Simulation summary

InAl2N3 (space group P3m1) (-1% uniaxial strain along [0001]) was studied in DFT-PBEsol (remark: without LO-TO splitting), where its highest-frequency Γ mode without LO–TO splitting equals 789 cm^-1.

Ti5Ga (space group Cmmm) was studied in DFT-PBEsol, where its lowest optical phonon frequency at Γ (imaginary shown as negative) equals 153.6 cm^-1.

Within hybrid DFT (HSE06), ZrNbIn (space group I4mm) is found to have a N(E) within ~0.2 eV of E<sub>F</sub> of 0.760 states/eV per atom and a mean Fermi speed of 2.851 10⁵ m/s.

ScZrSi2Sb2 (space group P4mm) was studied in r2SCAN+SOC, where its mean atomic volume equals 20.5 Å^3/atom.